Calculated properties

ωB97X-D3(BJ) predicts that gaseous AlHFCl⁺ (doublet, cation of: chlorofluorohydridoaluminium) has an unpaired spin population on fluorine from Hirshfeld analysis of 0.01 and an unpaired spin population on chlorine from Hirshfeld analysis of 0.42.